SnGe₄Si [Imm2]; PET-OMat-S (machine-learned potential); ΔHf 0.06 eV/atom
AuCuSn2 [P-3m1], (11-20) surface, 8.5 Å film; GGA-PBEsol; vacuum work function 4.55 eV
Al3GaP2N2 [Cmc21]; PET-MAD-S 1.6+D3(BJ) (machine-learned potential); polycrystalline longitudinal elastic wave velocity vl 8.234 km/s; polycrystalline transverse sound velocity 4.657 km/s; θD from elastic constants 628.7 K
PtSTe [P3m1], As substituting for Te, 1 in 9; DFT-LDA; average DOS within approximately ±0.4 eV of the Fermi level 0.253 states/eV per atom
MgZn₂O₃ [R3], neutral V_O (site 3 of 4), simulation box of 24 atoms; r2SCAN meta-GGA; mean radial displacement of the defect's first coordination shell (positive outward) -0.204 Å; largest displacement magnitude among host-lattice atoms 0.254 Å
MgCu₄Sn [F4̄3m], neutral Hᵢ, simulation box of 24 atoms; DFT-LDA; average DOS within approximately ±0.4 eV of the Fermi level 0.161 states/eV per atom
CdHg3Zn4Se8 [R3m]; r2SCAN+rVV10 (remark: doubtful: it includes the strain energy of another functional's geometry); excess enthalpy over a mechanical mixture of R3m CdZnSe₂ and R3m HgZnSe₂ 0.258 meV/atom
V₂SnMoO₈ [Immm]; LAK; net magnetic moment μ 0.33 μB per atom
NbTi [Cmmm]; GGA-PBE; average DOS within approximately ±0.2 eV of the Fermi level 1.651 states/eV per atom; average band velocity magnitude at EF 3.674 10⁵ m/s
ordered Hf₀.₅Ti₀.₅O₂(100) [P4̄2₁m], film thickness 4.7 Å; DFT-LDA; mean nearest-neighbor separation 1.838 Å; slab thickness between the outermost nuclei 4.170 Å; closest atom–atom distance 1.799 Å
ordered Sn₀.₇₅Si₀.₂₅ [Imm2]; GFN1-xTB (tight binding); maximum zone-centre vibrational frequency of the computational cell 356.2 cm⁻¹; ΔE_mix vs. P63/mmc Si and P63/mmc Sn 48.20 meV/atom
YScCl₆ [R3]; GGA-PBE (remark: doubtful: it includes the strain energy of another functional's geometry); ΔHf -2.28 eV/atom